According to DFT-HSE06, NiRuNbMg (space group F-43m) (remark: doubtful: it includes the strain energy of another functional's geometry) has a formation enthalpy of -0.23 eV/atom. According to DFT-HSE06, Sc2MgCSb (space group P4/mmm) (remark: without LO-TO splitting) has an ω_max(Γ) of 595 cm-1. According to EV93, GeAlSbSe (space group P3m1) (remark: doubtful) has a mean clamped-ion dielectric constant of 9.075 and an orientationally averaged refractive index in the long-wavelength limit of 3.012. According to MGGAC, HgBeGe2As4 (space group I-42m) has a theoretical band-gap energy of 0.42 eV. At the vdW-DF3-opt2 level, ZnPb2O2Br2 (space group C2/m) shows an average volume per atom of 21.5 Å^3/atom. According to DFT-r2SCAN, ZnCdMg4O6 (space group P2/m) has a hole effective mass (harmonic mean over directions) of 1.128 m_0. At the TM level, Cu4Cs4Te3Se (space group Cm) (under uniaxial strain of -4.5% in the [100] direction, other dimensions fixed) shows a theoretical lowest direct bandgap of 1.491 eV. According to PET-MAD-S 1.6 (machine-learned potential), Cd4GeS5 (space group I4/mmm) (remark: without LO-TO splitting) has an ω_max(Γ) of 263 cm-1. According to DFT-r2SCAN, MgAs4O8 (space group P-1) (remark: doubtful) has a hole effective mass (harmonic mean over directions) of 1.514 m_0. At the DFT-HSE06 level, Ti2Ta4CN5 (space group P3m1) shows a formation enthalpy of -1.19 eV/atom. According to PBEsol+U, RhAuO2 (space group P63/mmc) has an electron effective mass m* of 0.51 m_0. According to DFT-r2SCAN, Ru2Cr (space group Cmmm) (same cell size and shape as CrAu2) has an average nearest-neighbor distance ⟨d_NN⟩ of 2.688 Å and a Ru-site bond length averaged over the 12 nearest neighbours of 2.831 Å. At the HISS level, MgScS2 (space group R-3m) (remark: without LO-TO splitting) shows an ω_max(Γ) of 322 cm-1. According to SCAN+rVV10, GaAl3PSb3 (space group Amm2) has an average volume per atom of 26.8 Å^3/atom. According to rVV10, TiZr2S6 (space group C2/m) has a lowest zone-centre optic mode frequency (negative when imaginary) of -65.16 cm-1. According to r²SCAN+D3(BJ), ZrHf2S3Se3 (space group P3m1) has an electron effective mass m* of 0.61 m_0.